Calculations on Pb2Sn2SeSTe2 (Pm) with HSE06 (remark: without LO-TO splitting) yield a highest optical phonon frequency at Γ of 178 cm^-1.
With HSE06, we obtain for AuPt$_5$ (P4/mmm) (remark: without LO-TO splitting) a highest optical phonon frequency at Γ of 194 cm^-1.
With r2SCAN, we obtain for AsGa$_5$P$_4$ (I$\bar{4}$m2) (remark: without LO-TO splitting) a highest optical phonon frequency at Γ of 387 cm^-1.
Calculations on CuSr$_2$Zn (R3m) with PBEsol (remark: without LO-TO splitting) yield a highest optical phonon frequency at Γ of 179 cm^-1.
With PET-OMat-S (machine-learned potential), we obtain for IrPt$_2$ (Immm) (remark: without LO-TO splitting) a highest optical phonon frequency at Γ of 151 cm^-1.
With N12, we obtain for HgPb$_2$SSe$_2$ (P3m1) (remark: without LO-TO splitting) a highest optical phonon frequency at Γ of 229 cm^-1.
With PBEsol, we obtain for LaOTiY$_2$ (P4/mmm) (remark: without LO-TO splitting) a highest optical phonon frequency at Γ of 388 cm^-1.
Calculations on Ga$_2$PdPtTi$_2$ (P$\bar{6}$m2) (12 GPa) with r2SCAN (remark: without LO-TO splitting) yield a highest optical phonon frequency at Γ of 332 cm^-1.
With PBEsol, we obtain for La3Zn2 (Immm) (remark: without LO-TO splitting) a highest optical phonon frequency at Γ of 154 cm^-1.
With r2SCAN, we obtain for K$_3$SeTaTe$_3$ (R3m) (remark: without LO-TO splitting) a highest optical phonon frequency at Γ of 282 cm^-1.
Calculations on GeIrRuTi (I$\bar{4}$m2) with HSE06 (remark: without LO-TO splitting) yield a highest optical phonon frequency at Γ of 273 cm^-1.
With HISS, we obtain for BiSe$_2$Tl (R3m) (remark: without LO-TO splitting) a highest optical phonon frequency at Γ of 159 cm^-1.